First-principles data

protolytic elimination of HCl from SiHClF2 + HF to form SiHF3 in the gas phase / ωB97X-D3(BJ) / distance between the newly bonded Si and F atoms in the first product 1.58 Å / Si–F Mayer bond order in the first product (new bond) 1.16 / Hirshfeld charge of Si in the first product 0.61 e / r_H–Cl (new bond in product 2) 1.28 Å / H–Cl Mayer bond order in the second product (new bond) 0.99
transition state for the gas-phase silylation reaction MoO2F2 + Si2Cl6 → MoO2(SiCl3)F + SiCl3F, reaction path with 2S+1 = 1 / ωB97X-D3(BJ) / d(Si–F) of the forming bond 1.75 Å / Si–F Mayer bond order (forming bond) 0.77